DFT results

Compound & Symmetry & Functional & Result \\
\hline
scandium oxysulfide (Sc₂O₂S) & #70 & r2SCAN meta-GGA & electronic band gap at the r2SCAN level without SOC 2.84 eV \\
CuFeS₄ & #10 & r2SCAN meta-GGA & calculated E_gap 0.00 eV \\
Ba4RhAgZn2 & P-6m2 & r2SCAN+rVV10 & Ba 5d projected DOS at the Fermi level (states/eV per Ba atom) 0.84; Rh 4d projected DOS at the Fermi level (states/eV per Rh atom) 0.47; Ag 4d projected DOS at the Fermi level (states/eV per Ag atom) 0.029; Zn 3d projected DOS at the Fermi level (states/eV per Zn atom) 0.006 \\
CrGeVO₆ & #102 & r2SCAN+U & bulk elastic modulus 231 GPa \\